Calculated properties

HSE06 run on hexagonal Y3FeInS7 [#173], same cell size and shape as La3FeInS7 finished: largest spin moment on one atom = 3.554 μB
HSE06 run on trigonal Bi2GeN2O2 [#164] finished: calculated smallest direct gap = 1.995 eV, hole mass (harmonic mean over directions) = 0.996 m_e, median energy of the optical transitions = 5.394 eV